vdW-DF-C09 run on molybdenum monocarbide (MoC) in F-43m finished: density of states N(E) averaged over approximately E_F ± 0.2 eV = 0.621 states/eV per atom, average Fermi velocity = 3.805 10⁵ m/s
MEAM (force field) run on Mn3CoNi4 in Cmmm (remark: doubtful: it relaxed to a cell whose proportions differ from the given one's by over 8%; without LO-TO splitting) finished: highest-frequency Γ mode without LO–TO splitting = 283 cm-1
PBE+U run on BaSr2V3O9 in C2221 finished: E_form = -2.90 eV/atom
r²SCAN run on VReSTe3 in P3m1, on the lattice of WReSTe3 finished: magnetic moment per atom = 0.19 μ_B/atom
GGA-PBEsol run on NiFI, nanosheet finished: wavenumber of the lowest-lying optical phonon at the Brillouin zone centre (negative if imaginary) = 114.3 cm-1
PBE+D3(BJ) run on SrInGa in Pnma finished: average volume per atom = 26.3 Å^3/atom
GGA-PBEsol run on Al2CTe in R3m, +4.5% shear strain between [1-100] and [0001] finished: wavenumber of the lowest-lying optical phonon at the Brillouin zone centre (negative if imaginary) = 106.1 cm-1
SevenNet-l3i5 (machine-learned potential) run on NdZn2Si2 in I4/mmm, at 2 GPa finished: average volume per atom = 18.0 Å^3/atom
GGA-PBEsol run on HfNbTi2O8 in Cm, -0.75% biaxial strain in the (001) plane finished: cell parameter a = 12.52 angstrom, unit cell dimension b = 3.839 angstrom, c = 6.701 angstrom, theoretical density = 5.340 g/cm^3, ⟨d_NN⟩ = 1.897 angstrom, min. O–1NN distance = 1.802 angstrom
MACE-MPA-0 (machine-learned potential) run on Pb2SnTiO6 in P4mm (remark: without LO-TO splitting) finished: highest-frequency Γ mode without LO–TO splitting = 740 cm-1
GGA-PBE run on GaN, sheet finished: electron affinity χ = 3.14 eV
WC run on TaFePb2Si2 in C2/m finished: magnetic moment per atom = 0.36 μ_B/atom
rSCAN run on Ti2Mo2SeTe7 in P3m1, -2.4% biaxial strain in the (0001) plane finished: density of states N(E) averaged over approximately E_F ± 0.4 eV = 0.446 states/eV per atom
GGA-PBEsol run on PbSnSSe in R3m, -0.8% biaxial strain in the (0001) plane finished: out-of-plane strain ε_⊥ for the (0001) orientation = 0.863 %
GLLB-SC run on ordered In0.5Al0.5Se0.5Te0.5 in P3m1 finished: electron band mass = 0.16 mₑ
r2SCAN+D3(BJ) run on Mo4Se5S3 in Cm finished: average volume per atom = 19.5 Å^3/atom
r2SCAN+D3(BJ) run on barium iodide (BaI2) in P-3m1 finished: calculated minimum direct energy gap = 4.516 eV
GGA-PBE run on zinc sulfate (ZnSO4) in F-43m finished: calculated minimum direct energy gap = 3.954 eV
GGA-PBE run on hexagonal close-packed palladium finished: second-order elastic constant C33 = 250.4 GPa, second-order elastic constant C44 = 26.50 GPa, Voigt-Reuss-Hill Poisson ratio ν_VRH = 0.404, isotropic aggregate V_P = 4.314 km/s, v_t (polycrystal) = 1.734 km/s, Debye temperature from elastic constants = 235.2 K; vs measured: Pd (cubic, Fm-3m): longitudinal speed of sound = 4.64 km/s (0 K); Pd (fcc, Fm-3m): Poisson's ratio = 0.394 (298 K, annealed), transverse speed of sound = 1900 m/s, or 1.9 km/s; Pd (phase not stated): Debye temperature = 275 K (calorimetric, at T about half the Debye temperature)
PBE+D3(BJ) run on ordered BiSbSe1.5Te1.5 in R3m, +1% biaxial strain in the (0001) plane finished: average volume per atom = 30.0 Å^3/atom
PET-OMat-S (machine-learned potential) run on TiTaNb5N7 in I4mm finished: wavenumber of the lowest-lying optical phonon at the Brillouin zone centre (negative if imaginary) = 48.97 cm-1
GGA-PBE run on Zr4CdGeC2 in P-6m2, on the lattice of Zr4ZnGeC2 finished: density of states N(E) averaged over approximately E_F ± 0.2 eV = 0.504 states/eV per atom
GGA-PBEsol run on PbSr3F8 in C2/m finished: avg. NN distance at the Pb site (8 neighbors) = 2.538 angstrom
GGA-PBEsol run on tungsten disulfide (WS2), nanosheet finished: cell parameter a = 3.146 angstrom, ⟨d_NN⟩ = 2.399 angstrom, z_max − z_min of the atomic positions = 3.136 angstrom, min. W–1NN distance = 2.399 angstrom, longest W–X distance (X = first-shell neighbor) = 2.399 angstrom